According to r²SCAN, a neutral Ge vacancy (site 2 of 13) in Ge13Si (R3m) (42-atom cell) has an average nearest-neighbor outward relaxation at the defect site of -0.336 Å and a largest displacement magnitude among host-lattice atoms of 0.367 Å.

At the SevenNet-0 (machine-learned potential) level, Ag at a substitutional site (Ag_Co) (16-fold site) in Co (No. 227) (1 of 24 replaced) shows a ΔE_sub of 0.74 eV.

At the r²SCAN level, Ti substituting for Ta in MgTa2O6 (P42/mnm) (1 in 8) (remark: doubtful: it includes the strain energy of another functional's geometry) shows a ΔE_sub of 2.26 eV.

According to r²SCAN, TaNb₂P₃ (No. 187) has a D(E) averaged from about 0.2 eV below to about 0.2 eV above EF of 0.181 states/eV per atom.

At the DFT-LDA level, a (110) slab of ordered Hf₀.₂₅Ti₀.₇₅ (No. 123) (film thickness 4.2 Å) (remark: doubtful: it includes the strain energy of another functional's geometry) shows a γ_surf of 1.76 J/m^2.

According to DFT-LDA, a (0001) slab of KMo₃S₃ (No. 176) (film thickness 10.9 Å) has a γ_surf of 1.27 J/m^2.

According to revPBE, a (010) slab of Co₃NiSi₂ (No. 11) (film thickness 5.5 Å) (remark: doubtful: it includes the strain energy of another functional's geometry) has a γ_surf of 2.09 J/m^2.

At the r²SCAN level, a neutral Te vacancy (site 1 of 4) in W3MoSe4Te4 (Pm) (24-atom cell, from the pure elements) (remark: doubtful: it includes the strain energy of another functional's geometry) shows an energy of formation of 2.64 eV.

According to HSE06@PBE, a (001) slab of YNbO₄ (No. 13) (film thickness 10.5 Å) has an EA of 2.87 eV.

According to TPSS, the (110) surface of tetragonal SiS2 (I-42d) (7.6 Å film) has an EA of 4.34 eV.

According to GGA-PBE, a (100) slab of ordered Mg₀.₅Zn₀.₅O (No. 40) (film thickness 4.9 Å) has an ionisation energy of 5.35 eV.

According to r²SCAN, a (100) slab of PdNiGeSi (No. 31) (film thickness 5.0 Å) has a work function of 4.53 eV.

According to GGA-PBE, the (11-20) surface of CSi3 (P3m1) (5.1 Å film) has a D(E) averaged from about 0.2 eV below to about 0.2 eV above EF of 0.485 states/eV per atom.

According to GGA-PBEsol, Si-site Al (Al_Si) in CoNiSi₄ (No. 123) (-1% biaxial strain in the (001) plane, 1/16 doping) has a D(E) averaged from about 0.4 eV below to about 0.4 eV above EF of 0.216 states/eV per atom.

At the r²SCAN+rVV10 level, a sheet of NbSe2 (P63/mmc) (2 layers) shows a cleaving energy of 0.39 J/m^2.

At the GGA-PBE level, W-site Hf (Hf_W) in TaW₂Si₆ (No. 12) (1 of 6 replaced) shows a lattice parameter a of 8.682 Å, a b lattice parameter of 3.266 Å, a lattice constant c of 9.789 Å, a mean distance between the dopant and its 10 nearest neighbours of 2.706 Å and a per-atom volume change ΔV/V0 of 1.925 %.